Calculated properties

At the r2SCAN meta-GGA level, Be4Co3S7 [I-4m2] shows a strain at the best match to Ni(001) that keeps its symmetry of 1.2 %, a smallest cell that fits Ni(001) within 2% of 12 Å², a strain at the best simple match to Ni(001) that keeps its symmetry of 1.2 % and a strain at the best simple match to Ni(001) of 1.2 %.